Simulation summary

| crystal | symmetry | case | theory | result |
|---|---|---|---|---|
| NaLaC2O6 | Pmc21 | Lu substituting for La, 1 in 4 | DFT (r2SCAN) | a 5.135 angstrom; b 6.374 angstrom; c-axis lattice parameter 7.077 angstrom; avg. dopant–NN distance (13 neighbors) 2.582 angstrom; volume change per atom -3.224 % |
| AuTlSb | Pna2₁ | In_Tl (site 2 of 2), substitution level 1/8 | DFT (PBEsol) | substitutional energy -0.13 eV |